Simulation summary

[r2SCAN] HfN2Y (#166), (10-14) surface, slab: large: E_ads of NH3 (r2SCAN) = -0.78 eV
[r2SCAN] Al3As4Ga (#121), (102) surface: E_ads of NH3 (r2SCAN) = -1.65 eV
[r2SCAN] MgTe4Zn3 (#215), (100) surface: E_ads of NH3 (r2SCAN) = -0.83 eV
[r2SCAN] CaIrO3 (Pnma), (010) surface, slab: large: E_ads of NH3 (r2SCAN) = -1.82 eV
[r2SCAN] HfN5Zr4 (#87), (001) surface: E_ads of NH3 (r2SCAN) = -0.91 eV